Computed values

substrate-free ZrO2 film with a thickness of 5 cation layers, cut parallel to the (111) plane of the polar Pca21 crystal, polar axis c, at -1.5% biaxial strain, with 1 × (OH⁻ added on the positive face and H⁺ added on the negative face) per 44 Å² cell by LDA on r2SCAN+rVV10 geometries (remark: not checked against measurements; sensitive to the arrangement of H) -> vacuum level at the polarization's positive face minus that at its negative face 0.21 eV
substrate-free HfO2 film with a thickness of 8 cation layers, cut parallel to the (011) plane of the polar Pca21 crystal, polar axis c, 1×2 cell, with 3 × (OH⁻ added on the positive face and H⁺ added on the negative face) per 74 Å² cell by PBEsol on r2SCAN+rVV10 geometries (remark: not checked against measurements; it may have no barrier to the lower form; sensitive to the arrangement of H; only metastable) -> vacuum level at the polarization's positive face minus that at its negative face 2.00 eV